Q: What does r2SCAN+rVV10//rev-vdW-DF2 give for the reaction RhCp(CO)2(g) + 1/2 CH3OH(g) → Rh(s) + CpH(g) + 1/2 HCHO(g) + 2 CO(g) (remark: this method missed its lab check, putting depositions too far uphill)?
A: The ΔE_rxn (electronic) is 2.13 eV, the reaction Gibbs energy at 200 °C with all gaseous species at partial pressures of 1 bar is 0.60 eV, the reaction Gibbs energy at 300 °C with all gaseous species at partial pressures of 1 bar is 0.32 eV and the reaction Gibbs energy at 400 °C with all gaseous species at partial pressures of 1 bar is 0.05 eV.

Q: What does r2SCAN+rVV10//rev-vdW-DF2 give for the reaction 5 Ti(CH3CH(CH3)O)4(g) + 3 Si2H6(g) → Ti5Si3(s) + 20 CH3C(CH3)O(g) + 13 H2(g) + 3 SiH4(g) (remark: this method missed its lab check, putting depositions too far uphill)?
A: The ΔE_rxn (electronic) is 31.69 eV, the reaction Gibbs energy at 200 °C with all gaseous species at partial pressures of 1 bar is 7.97 eV, the reaction Gibbs energy at 300 °C with all gaseous species at partial pressures of 1 bar is 3.80 eV and the reaction Gibbs energy at 400 °C with all gaseous species at partial pressures of 1 bar is -0.37 eV.

Task: estimate the rev-vdW-DF2 result for the reaction MoO2(acac)2(g) + 11/2 O2(g) → Mo(s) + 10 CO(g) + 7 H2O(g) (acac: acetylacetonate) (remark: this method missed its lab check, putting depositions too far uphill).
Answer: ΔE_rxn (electronic) -9.43 eV, reaction Gibbs energy at 200 °C with all gaseous species at partial pressures of 1 bar -17.92 eV, reaction Gibbs energy at 300 °C with all gaseous species at partial pressures of 1 bar -19.55 eV and reaction Gibbs energy at 400 °C with all gaseous species at partial pressures of 1 bar -21.17 eV

Q: What does optB88-vdW//rev-vdW-DF2 give for the reaction Ni(CH2CHCH2)Cp(g) + 4 N2H4(g) → Ni(s) + 8 HCN(g) + 9 H2(g) (remark: this method missed its lab check, putting depositions too far uphill)?
A: The ΔE_rxn (electronic) is 7.44 eV, the reaction Gibbs energy at 200 °C with all gaseous species at partial pressures of 1 bar is -2.94 eV, the reaction Gibbs energy at 300 °C with all gaseous species at partial pressures of 1 bar is -4.60 eV and the reaction Gibbs energy at 400 °C with all gaseous species at partial pressures of 1 bar is -6.28 eV.

Task: estimate the rev-vdW-DF2 result for the reaction Ru(C6H6)(tmm)(g) + 10 HCHO(g) → Ru(s) + 5 C2H2(g) + 10 CO(g) + 11 H2(g) (tmm: trimethylenemethane) (remark: this method missed its lab check, putting depositions too far uphill).
Answer: ΔE_rxn (electronic) 14.41 eV, reaction Gibbs energy at 200 °C with all gaseous species at partial pressures of 1 bar 2.19 eV, reaction Gibbs energy at 300 °C with all gaseous species at partial pressures of 1 bar 0.13 eV and reaction Gibbs energy at 400 °C with all gaseous species at partial pressures of 1 bar -1.96 eV

Q: What does rev-vdW-DF2 give for the reaction Co(iPr-dad)2(g) + 2 SiH4(g) → CoSi2(s) + 6 C2H4(g) + 4 HCN(g) + 6 H2(g) (iPr-dad: 1,4-diisopropyl-1,4-diazabutadiene) (remark: this method missed its lab check, putting depositions too far uphill)?
A: The ΔE_rxn (electronic) is 9.15 eV, the reaction Gibbs energy at 200 °C with all gaseous species at partial pressures of 1 bar is -1.47 eV, the reaction Gibbs energy at 300 °C with all gaseous species at partial pressures of 1 bar is -3.39 eV and the reaction Gibbs energy at 400 °C with all gaseous species at partial pressures of 1 bar is -5.32 eV.

Task: estimate the rev-vdW-DF2 result for the overall reaction MoO2Cl2(g) + Si2Cl6(g) + 6H2(g) = MoSi2(s) + 8HCl(g) + 2H2O(g) (remark: this method missed its lab check, putting depositions too far uphill).
Answer: ΔE_rxn (electronic) 3.44 eV, reaction Gibbs energy at 200 °C with all gaseous species at partial pressures of 1 bar 2.25 eV, reaction Gibbs energy at 300 °C with all gaseous species at partial pressures of 1 bar 1.93 eV and reaction Gibbs energy at 400 °C with all gaseous species at partial pressures of 1 bar 1.62 eV

Task: estimate the r2SCAN+rVV10//rev-vdW-DF2 result for the reaction 5/2 Zr(CH3O)(MeCp)2(CH3)(g) + Si2Cl6(g) → ZrSi2(s) + 3/2 ZrCl4(g) + 5 cyclo[C(CH2)CHCHCHCH](g) + 5/4 C2H2(g) + 5/2 CO(g) + 35/4 H2(g) (remark: this method missed its lab check, putting depositions too far uphill).
Answer: ΔE_rxn (electronic) 20.04 eV, reaction Gibbs energy at 200 °C with all gaseous species at partial pressures of 1 bar 7.46 eV, reaction Gibbs energy at 300 °C with all gaseous species at partial pressures of 1 bar 5.32 eV and reaction Gibbs energy at 400 °C with all gaseous species at partial pressures of 1 bar 3.18 eV

Q: What does r2SCAN+rVV10//rev-vdW-DF2 give for the reaction Co(tmeda)Cl2(g) + 1/2 (CH3)3CNH2(g) → Co(s) + 5/6 tmeda(g) + 1/2 CH3C(CH2)NH2(g) + 7/12 C2H4(g) + 1/3 HCN(g) + 2 HCl(g) (tmeda: tetramethylethylenediamine) (remark: this method missed its lab check, putting depositions too far uphill)?
A: The ΔE_rxn (electronic) is 3.48 eV, the reaction Gibbs energy at 200 °C with all gaseous species at partial pressures of 1 bar is 1.15 eV, the reaction Gibbs energy at 300 °C with all gaseous species at partial pressures of 1 bar is 0.75 eV and the reaction Gibbs energy at 400 °C with all gaseous species at partial pressures of 1 bar is 0.34 eV.

Q: What does RPBE//rev-vdW-DF2 give for the reaction Ru(acac)3(g) + 4 Al(CH3CH(CH2)CH3)3(g) → RuAl(s) + 3 Al(CH3CH(CH2)CH3)2(acac)(g) + 6 CH3C(CH2)CH3(g) + 3 H2(g) (acac: acetylacetonate) (remark: this method missed its lab check, putting depositions too far uphill)?
A: The ΔE_rxn (electronic) is -5.02 eV, the reaction Gibbs energy at 200 °C with all gaseous species at partial pressures of 1 bar is -10.60 eV, the reaction Gibbs energy at 300 °C with all gaseous species at partial pressures of 1 bar is -11.59 eV and the reaction Gibbs energy at 400 °C with all gaseous species at partial pressures of 1 bar is -12.59 eV.

Q: What does rev-vdW-DF2 give for the reaction 3 MoI4(g) + 13 SiCl4(g) + 8 H2(g) → Mo3Si(s) + 12 SiCl3I(g) + 16 HCl(g) (remark: this method missed its lab check, putting depositions too far uphill)?
A: The ΔE_rxn (electronic) is 6.42 eV, the reaction Gibbs energy at 200 °C with all gaseous species at partial pressures of 1 bar is 2.99 eV, the reaction Gibbs energy at 300 °C with all gaseous species at partial pressures of 1 bar is 2.27 eV and the reaction Gibbs energy at 400 °C with all gaseous species at partial pressures of 1 bar is 1.56 eV.

Task: estimate the r2SCAN+rVV10//rev-vdW-DF2 result for the reaction 7 Al(CH3CH(CH2)CH3)3(g) + RuF5(g) → RuAl2(s) + 5 Al(CH3CH(CH2)CH3)2F(g) + 11 CH3C(CH2)CH3(g) + 11/2 H2(g) (remark: this method missed its lab check, putting depositions too far uphill).
Answer: ΔE_rxn (electronic) -4.86 eV, reaction Gibbs energy at 200 °C with all gaseous species at partial pressures of 1 bar -16.10 eV, reaction Gibbs energy at 300 °C with all gaseous species at partial pressures of 1 bar -18.12 eV and reaction Gibbs energy at 400 °C with all gaseous species at partial pressures of 1 bar -20.14 eV

Q: What does optB88-vdW//rev-vdW-DF2 give for the reaction Ir(hfac)(CO)2(g) + 9/2 CH3CH2OH(g) → Ir(s) + 9/2 CH3CHO(g) + 3/2 C2H2(g) + 4 CO(g) + 1/2 H2(g) + 6 HF(g) (hfac: hexafluoroacetylacetonate) (remark: this method missed its lab check, putting depositions too far uphill)?
A: The ΔE_rxn (electronic) is 7.34 eV, the reaction Gibbs energy at 200 °C with all gaseous species at partial pressures of 1 bar is -1.94 eV, the reaction Gibbs energy at 300 °C with all gaseous species at partial pressures of 1 bar is -3.63 eV and the reaction Gibbs energy at 400 °C with all gaseous species at partial pressures of 1 bar is -5.33 eV.

Q: What does optB88-vdW//rev-vdW-DF2 give for the reaction Ni(iPr-amd)2(g) + 3 Al(N(CH3)2)3(g) → NiAl3(s) + HiPr-amd(g) + CH3CHCH2(g) + 9 CH3NCH2(g) + CH3CCH(g) + CH3CN(g) + 9/2 H2(g) + NH3(g) (HiPr-amd: N,N'-diisopropylacetamidine, iPr-amd: N,N'-diisopropylacetamidinate) (remark: this method missed its lab check, putting depositions too far uphill)?
A: The ΔE_rxn (electronic) is 14.65 eV, the reaction Gibbs energy at 200 °C with all gaseous species at partial pressures of 1 bar is 1.83 eV, the reaction Gibbs energy at 300 °C with all gaseous species at partial pressures of 1 bar is -0.44 eV and the reaction Gibbs energy at 400 °C with all gaseous species at partial pressures of 1 bar is -2.72 eV.

Task: estimate the rev-vdW-DF2 result for the reaction 1/2 [Cu(iPr-amd)]2(g) + 2 Al(CH3)3(g) → CuAl(s) + Al(iPr-amd)(CH3)2(g) + 1/2 CH2CCH2(g) + 5/2 CH4(g) (iPr-amd: N,N'-diisopropylacetamidinate) (remark: this method missed its lab check, putting depositions too far uphill).
Answer: ΔE_rxn (electronic) -2.81 eV, reaction Gibbs energy at 200 °C with all gaseous species at partial pressures of 1 bar -3.31 eV, reaction Gibbs energy at 300 °C with all gaseous species at partial pressures of 1 bar -3.42 eV and reaction Gibbs energy at 400 °C with all gaseous species at partial pressures of 1 bar -3.52 eV

Q: What does optB88-vdW//rev-vdW-DF2 give for the reaction Ti(C6H6)2(g) + (CH3)3CNH2(g) → TiN(s) + 2 C6H6(g) + CH3C(CH2)CH3(g) + 3/2 H2(g) (remark: this method missed its lab check, putting depositions too far uphill)?
A: The ΔE_rxn (electronic) is -2.38 eV, the reaction Gibbs energy at 200 °C with all gaseous species at partial pressures of 1 bar is -4.32 eV, the reaction Gibbs energy at 300 °C with all gaseous species at partial pressures of 1 bar is -4.64 eV and the reaction Gibbs energy at 400 °C with all gaseous species at partial pressures of 1 bar is -4.97 eV.